r²SCAN-D4//ωB97X-D3(BJ) gives the reactant complex of the gas-phase abstraction Al(CH3)2Cl + Br → Al(CH2)(CH3)Cl + HBr (doublet) (remark: not checked against measurements) a H − H(separated reactants) at 298 K of -145.6 kJ/mol.
ωB97X-D3(BJ) predicts that the transition state of the gas-phase oxygen transfer Mo(EtCp)2 + N2O → MoO(EtCp)2 + N2 (S = 0 pathway) has a breaking N–O bond length of 2.00 Å, a breaking-bond N-O MBO of 0.34, a forming Mo–O bond length of 1.91 Å and a MBO(Mo···O) for the bond being formed of 1.27.
r²SCAN+rVV10//rev-vdW-DF2 predicts that the reaction Rh(C2H4)2(Cp)* → Rh(C2H4)2* + (Cp)* on Rh(111) precovered with 7.6 CO per nm² (slab area 1.57 × 10⁻¹⁴ cm² per cell) (remark: the same calculation in rev-vdW-DF2 missed its lab check on clean surfaces' barriers; any barrier to entering the layer is left out; DFT didn't follow the whole path; the slab's lower magnetic state isn't used) has a transition-state energy relative to the gas-phase reactant of -1.96 eV.
harmonic transition-state theory on r²SCAN+rVV10//rev-vdW-DF2 gives the reaction Ir(MeCp)(chd)* → Ir(cyclo[C(CH2)CHCHCHCH])(chd)* + H* on Ir(111) precovered with 5.6 CO per nm² (1.61 nm² cell, chd: 1,3-cyclohexadiene) (remark: the same calculation in rev-vdW-DF2 missed its lab check on clean surfaces' barriers; any barrier to entering the layer is left out; may be too fast, as any rise to the separated fragments isn't counted) a decadic logarithm of the reactive sticking coefficient at 300 °C in the absence of blocking by the layer of 0.0.
GGA-PBEsol gives the band of the bend of OH bonded to Hf and Si (mixed with the Si-O stretch of OH bonded to Si; bend of OH bonded to Si; the higher in wavenumber of 2 such; 2 modes per cell) at the reacting site before the step Hf-O-H* + GaMe3 → Hf-O-GaMe2* + CH4 (earlier: HfCl4 binds at O-H and loses Cl as HCl, then H2O replaces the grafted group's Cl with OH, releasing HCl (three times)) on hydroxylated α-cristobalite SiO₂(101) (single silanols, 4.9 OH/nm²) (computational cell 1.6 nm² in area) (remark: not checked against measurements; rough, from few k-points) an in-plane IR intensity per cell (x + y) of 430 km/mol.
LC-ωPBE-D3(BJ)/SMD//B3LYP-D4 gives Ge–Si bond cleavage in GeH₂(SiH₃)-SiH₃ (a cluster model of SiGe) by F⁻ in aqueous solution (adduct-free direct pathway, 1 M etchant, 2 added explicit waters) (remark: this method missed its lab check) a ΔG of the reactant complex vs. separated reactants (25 °C) of 35.4 kJ/mol, a Gibbs energy of the first transition state relative to the separated reactants (Ge-F forms, Ge-O forms and Ge-Si breaks, 25 °C) of 172.4 kJ/mol, a G_rel of the intermediate after bond scission and attachment of a new group to the center (25 °C, reference: separated reactants) of 168.0 kJ/mol, a free energy of the hydrogen-transfer transition state TS2 with respect to the isolated reactants at 25 °C of 167.8 kJ/mol and a relative free energy of the product complex (PC) at 25 °C, with the sum of the isolated reactants set to zero of 51.5 kJ/mol.
DD-r²SCAN predicts that a Te–O defect pair (Te_{Si}–Oᵢ) in Si (overall spin moment 0 μB when the defect charge is +2, 1 μB when it is +1) (remark: from an extrapolated curve; such barriers missed their lab check, and real ones can be far lower) has a classical electron capture barrier at charge +2 from the configuration coordinate diagram of 1.51 eV.
GGA-PBEsol gives a single tungsten atom supported on bare m-ZrO₂(1̄11) (no chemical reaction with the support) (remark: the same calculation in r2SCAN+rVV10 missed its lab check; rests on an intact structure that is metastable against reacting with the surface) a single-atom adsorption strength relative to the gas-phase atom (higher = more strongly bound) of 3.39 eV.
DD-r²SCAN predicts that a Sn–Ta defect pair (Sn_{Hf}–Ta_{Hf}) in monoclinic HfO₂ [P2₁/c] (overall spin moment 1 μB when the defect charge is 0, 0 μB when it is -1) (remark: one charge is never the lowest (negative U); such values missed their lab check) has an E_rel (q = 0, from the q = -1 geometry) of 1.19 eV, a S_HR in charge state 0, from the geometry of charge state -1 of 25, an energy of the effective phonon mode at charge 0, 1D configuration coordinate for the 0/-1 transition of 41 meV, an E_rel (q = -1, from the q = 0 geometry) of 1.08 eV, a S_HR in charge state -1, from the geometry of charge state 0 of 22 and an energy of the effective phonon mode at charge -1, 1D configuration coordinate for the 0/-1 transition of 43 meV.
r²SCAN+rVV10 gives the ligand transfer O* + BF3 → O-BF2* + F*, which hands F to a top Mg atom (originally bonded to 5 O) on bare MgO(100) (1.41 nm² cell) (remark: the saddle may be that of another motion) a QTAIM charge of the reacting Mg atom in the transition state of 1.76 e, a QTAIM charge of the reacting O atom in the transition state of -1.72 e, a QTAIM charge of the reacting B atom in the transition state of 2.46 e and a QTAIM charge of the reacting F atom in the transition state of -0.92 e.
r²SCAN+rVV10 gives an isolated P adatom on Au(111) a closest Au separation at the energetically most favourable adsorption site of 2.34 Å, a h_ad at the global-minimum site (zero at the clean surface's outermost atom) of 1.54 Å, a Bader charge in the ground-state adsorption site of 0.19 e, an adatom spin moment magnitude (Hirshfeld) at the preferred adsorption site of 0.00 μB and a hcp versus fcc hollow energy difference, hcp minus fcc of 0.211 eV.
DD-r²SCAN predicts that an aluminum–nitrogen divacancy (V_{Al}–V_{N}) in AlN (total spin moment of 1 μB in the +1 charge state and 0 μB in the 0 charge state, with a metastable structure in the 0 charge state) (remark: from an extrapolated curve; such barriers missed their lab check, and real ones can be far lower) has a hole capture barrier E_b (classical, CCD, initial charge state q = 0) of 0.84 eV.
r²SCAN gives an O atom (bonded to 2 Ga and 1 Zn; 3.75 Å from the defect) at interstitial H (charge -1; as a hydroxyl; nearest metals Zn at 2.4 Å, Zn at 2.4 Å, Ga at 2.6 Å, In at 2.7 Å and Ga at 3.0 Å) in amorphous phase of In-Ga-Zn-O with 1:3:6 cation stoichiometry (remark: such values missed their lab check; a learned potential made the glass; metals trap two of the electrons, and in HSE06 such forms are almost never as stable as charge +1; includes a lasting rearrangement of the glass) a ¹⁷O quadrupole coupling C_Q (eQV_zz/h) of 5.31 MHz and an electric-field-gradient (EFG) asymmetry η of 0.56.
optB88-vdW//rev-vdW-DF2 predicts that AlH(CH₃)₂* → AlH(CH₃)* + CH₃* on Cl-precovered (8.6 nm⁻²) Al/Sc-terminated Al₃Sc(111) (slab area 1.16 × 10⁻¹⁴ cm² per cell) (remark: the same calculation in rev-vdW-DF2 missed its lab check on clean surfaces' barriers; an adsorbed state may be short-lived) has an activation barrier for the back reaction starting from separately adsorbed products of 1.26 eV.
r²SCAN ΔSCF on r²SCAN+rVV10 geometries predicts that a C atom (bonded to 2 H, N and C) of intact adsorbed EtNH2 on amorphous Al₂O₃ with 7.2 OH groups/nm² (surface coverage 0.90 nm⁻²) (remark: not checked against measurements; one small patch, and a learned potential made the glass; the surface is metastable, as it has a lower form) has a core-level C 1s binding-energy shift (relative to C bonded to 2 H, N and C in gaseous EtNH2) of 0.20 eV, an initial-state part of the C 1s shift (relative to C bonded to 2 H, N and C in gaseous EtNH2) of 1.22 eV and a final-state (screening) part of the C 1s shift (relative to C bonded to 2 H, N and C in gaseous EtNH2) of -1.02 eV.
HSE predicts that Mg-site Ru (Ru_{Mg}) in MgZnO₂ [Pmc2₁] (alloy with an ordered atomic arrangement) has an emission FWHM at 300 K for hole capture in charge state 0 of 0.62 eV.
r²SCAN+rVV10 with HSE06 band edges + a hydrogenic model with r²SCAN's band mass predicts that Pb-site Al (Al_{Pb}) in B1 PbSe (Δμ_Al = 0 eV, Δμ_Pb = 0 eV, relative to the elemental phases) (remark: not checked against measurements) has an E_form at the VBM (q = 0) of 0.39 eV.
r²SCAN predicts that a Mo interstitial defect (Moᵢ) in rhombohedral BaTiO₃ (remark: this charge state isn't settled) has a molybdenum Bader net charge at a total defect charge of 0 of 0.95 e.
r²SCAN+rVV10 predicts that a surface Mo atom (bonded to 10 Mo, and to 2 C and Hf of the adsorbate; 0.3 Å above the adsorbate-free surface's top heavy atom) beside intact adsorbed HfCp(NMe2)3 on bare Mo(110) (coverage 0.89 per nm²) (remark: partly dissociated, with a bond stretched by over 18%) has a shortest Mo-Mo bond distance of 2.73 Å, a d_max(Mo–Mo) of 3.30 Å, a shortest Mo–C bond length to the adsorbate of 2.15 Å, a max. Mo-C bond length (substrate-adsorbate) of 2.51 Å and a Mo–Hf(ads) bond length of 3.23 Å.
GGA-PBEsol gives a single Cr adatom at a close-packed step on the Al(100) surface an adsorption energy difference between the foot of the step and the terrace (step minus terrace, negative if the step is favored) of -0.422 eV.
HSE06-D3(BJ)//r²SCAN+rVV10 gives a neutral As atom on N's site in AlN(0001̄) covered with H (H on 75% of the outermost-layer atoms, 1.00 nm² cell) (remark: r2SCAN+rVV10 missed its lab check; includes a rearrangement of the surface) a segregation energy from the fifth atomic layer to the top atomic layer (a covered site) (negative if favourable) of -1.29 eV, a segregation energy from the fifth atomic layer to the top atomic layer (a threefold site) (negative if favourable) of -2.92 eV and a fifth-to-third-layer segregation energy, negative if favourable of -0.09 eV.
PW6B95-D3(BJ)//ωB97X-D3(BJ) gives HfCl₄ + PH₃ → Hf(PH₂)Cl₃ + HCl (gas-phase protonolysis) (remark: the same calculation in ωB97M-V missed its lab check on transition metals' reaction enthalpies) a ΔH of reaction at 298 K of 142.7 kJ/mol.
HSE06-D3(BJ) on r²SCAN+rVV10 geometries predicts that a single Se atom on a pristine freestanding 1H-MoS₂ monolayer (remark: r2SCAN+rVV10 missed the one such barrier measured; bonds of the sheet break open; the guest pulls one of the sheet's atoms from its place; partly strain, at r2SCAN+rVV10's lattice constant) has an energy at the permeation saddle point (free-atom limit taken as zero) of 5.27 eV.
BEEF-vdW on rev-vdW-DF2 geometries gives an ordered monolayer of the thiol C6H5F9S (R-SH → RS* + ½ H2, R = 1H,1H,2H,2H-perfluorohexyl) on clean copper (100) surface (surface density 2.63 molecules per nm², 1 in each cell) (remark: this kind of calculation missed its lab check; without the metal adatoms that real thiolates bind; such changes were mostly too negative) a work function change upon coating of -0.58 eV.
LAK on r²SCAN geometries gives an In atom (neighbours O at 2.06, 2.15, 2.21 and 2.27 Å; H at 2.25 Å; nearest metal In at 3.03 Å; 2.02 Å from the defect) with the most spin in its sphere at an O vacancy holding one H (charge 0; as H on metal; the missing O was bonded to 3 In and 1 Zn; nearest metals In at 2.0 Å, In at 2.1 Å, In at 2.4 Å, Zn at 2.5 Å and Zn at 3.5 Å) in amorphous phase of In-Ga-Zn-O with 2:1:1 cation stoichiometry (remark: a learned potential made the glass; it may ionize in a larger cell; this form is never the stable one in HSE06) an atomic s spin population ρ_s in the PAW sphere of 0.080 electrons, a p-orbital spin population in the atom's PAW sphere of 0.063 electrons and a d component of the site-projected spin magnetisation (PAW sphere) of 0.006 electrons.
harmonic transition-state theory on rev-vdW-DF2 gives the reaction CH2C(C)CH* → CH2CC* + CH* on Al/Cu-terminated θ-CuAl2(101) (remark: this method missed its lab check on barriers) a log10 of the forward rate constant in s⁻¹ at 200 °C of -1.8, a log10 of the forward rate constant in s⁻¹ at 300 °C of 0.8, a log10 of the forward rate constant in s⁻¹ at 400 °C of 2.7 and a log10 of the reverse rate constant in s⁻¹ at 300 °C, per site at unit coverages of 6.1.
DD-PBE0 on HSE06 geometries predicts that an Ag–In defect pair (Ag_{Zn}–In_{Zn}) in ZnO (+1 charge state, S = 1/2, symmetry close to C1) has a net unpaired spin on all silver atoms combined of 0.44 electrons, a net unpaired spin on all indium atoms combined of 0.00 electrons, a net unpaired spin on all oxygen atoms combined of 0.54 electrons and a net unpaired spin on all zinc atoms combined of 0.02 electrons.
r²SCAN predicts that a free-standing 1.11 nm thick (001) film of NiSi [Pnma] (16 atomic layers, both faces Si-terminated and cut 0.59 Å above the next Ni layer, with 5.9 H atoms/nm² adsorbed in an ordered layer on the top face, 300 K, current along [100]) (remark: not checked against measurements) has a Sharvin conductance per unit width of 5.27 G₀/nm, a Sharvin conductance per unit area of 0.366 ×10¹⁵ S/m², an area-normalized ballistic conductance relative to bulk of 0.566, a bulk-normalized conductivity (CRTA, same τ as bulk) of 0.303 and a ballistic conductance normalised by that of the bare film for the same transport direction of 0.827.
HSE06 on r²SCAN geometries predicts that Ce_Ti-doped cubic SrTiO₃ (Pm-3m) at 6.25% Ti-site occupancy (1.0×10^21 cm^-3) (periodic charge-neutral doping, pristine r2SCAN lattice constants, SOC not included) (remark: not checked against measurements; forms that distort the whole host were lower) has an rms electron–impurity matrix element times supercell volume at momentum transfer 0.80 Å⁻¹, 0.09 eV from the band edge of 120 eV Å³.
LAK on r²SCAN geometries predicts that a Zn atom (bonded to 4 O; 2.70 Å from the defect) at an O vacancy with one H 2.2 Å away (charge -1; as H on metal; the missing O was bonded to 2 In and 1 Zn; the metals nearest to the vacant site are Zn at 1.7 Å, In at 1.7 Å, In at 1.9 Å, Zn at 3.1 Å and Zn at 3.5 Å) in non-crystalline In-Zn oxide of metal composition In:Zn = 1:1 (remark: such values missed their lab check; a learned potential made the glass; it may ionize in a larger cell; metals trap two of the electrons, and in HSE06 such forms are almost never as stable as charge +1) has a nuclear quadrupole coupling constant C_Q of ⁶⁷Zn of -17.1 MHz.
r²SCAN predicts that the recoil ejection of SiCl from the surface of 2×1 reconstructed Si₀.₅Ge₀.₅(100) surface, each dimer atom bearing one H, with Cl substituted for H at a density of 3.3 per square nanometre (COM kick to SiCl along the outward normal, 3 Si-Ge bonds to slab, group's Si at depth 1.93 Å from topmost atom, A_cell = 1.22 nm², T = 0 K) (remark: not checked against measurements) has a ΔE for removal of neutral SiCl to infinity (all atoms frozen) of 5.85 eV.
HSE06 on r²SCAN geometries predicts that an O atom (bonded to 1 In and 2 Ga at 1.78 to 2.11 Å) in non-crystalline In-Ga oxide of metal composition In:Ga = 1:5 (quenched sample no. 3, free of defects) (remark: such values missed their lab check; a learned potential made the glass) has a ¹⁷O quadrupole coupling C_Q (eQV_zz/h) of 5.90 MHz.